Calculated properties

We ran DFT-r2SCAN on an extra B atom in amorphous Ti35Al15N50 (in one cell, at the most stable site, with nearby atoms N 1.44, Ti 2.06, Al 2.19, Ti 2.19, Ti 2.24, Ti 2.38 Å away) (remark: a most stable site has a host atom moved to another place, and a lower one may have been missed; a learned potential made the glass) and found that its ν_min of the three B modes (host fixed) is 479 1/cm, its frozen-host B vibrational frequency ν2 (second of three in ascending order) is 626 1/cm and its boron vibrational wavenumber in the fixed host (highest of three modes) is 969 1/cm.

When one additional B atom incorporated in an amorphous TiSi matrix (in one cell, at the highest saddle of the easiest endless path, with nearby atoms Si 1.97, Si 1.98, Ti 2.14, Ti 2.15, Ti 2.45 Å away) is calculated with DFT-r2SCAN (remark: a learned potential made the glass; no mode is imaginary here, as the unstable one also moves the host), the ν_min of the three B modes (host fixed) is 111 1/cm, the frozen-host B vibrational frequency ν2 (second of three in ascending order) is 598 1/cm and the boron vibrational wavenumber in the fixed host (highest of three modes) is 766 1/cm.

When the saddle point for B migration into the Cu(100) surface (1.7 B atoms/nm², between its most stable site up to 2.15 Å deep and that 2.15 to 4.3 Å deep) is calculated with rev-vdW-DF2 (remark: a whole plane shifted sideways, so it may depend on the slab's size), the lower of the two B vibrational frequencies perpendicular to the path (host atoms fixed) is 493 1/cm and the higher of the two B vibrational frequencies perpendicular to the path (host atoms fixed) is 717 1/cm.

We ran rev-vdW-DF2 on a subsurface B interstitial in CoSi2(110) (Co/Si termination) (1.2 B atoms/nm², most stable site up to 2.15 Å deep) (remark: a host atom moved far off its site) and found that its B local vibrational mode (LVM) frequency, lowest of three, host frozen is 376 1/cm, its wavenumber ν̃ of the second highest of three localised boron vibrations in a static lattice is 432 1/cm and its ν_max(B) (highest of 3 modes, fixed host) is 599 1/cm.